When TaCo₇ in Fm3̄m is calculated with PET-OMat-S (machine-learned potential), the longitudinal sound speed in the polycrystalline material is 5.251 km/s, the aggregate shear-wave velocity VS is 2.857 km/s and the θD^el is 419.4 K. When VMoNi₈ in P4/m (+1.6% strain applied along the [100] axis) is calculated with PET-OMat-S (machine-learned potential), the atomic volume is 11.4 Å^3/atom.